Calculated properties

- amorphous InGaZnO$_{4}$ with a low mass density of 4.75 g cm⁻³, H atom (neighbours Zn at 1.68 Å (which has 3 O), Ga at 1.95 Å (4 O); nearest O at 2.62 and 2.69 Å) at interstitial H (charge 0; as H on metal; nearest metals Zn at 1.7 Å, Ga at 2.0 Å, Zn at 3.3 Å, Zn at 3.7 Å and In at 3.7 Å): LAK on r²SCAN geometries (remark: a learned potential made the glass; the structure isn't a minimum in HSE06; this form is never the stable one in HSE06) s-orbital spin population in the atom's PAW sphere 0.128 electrons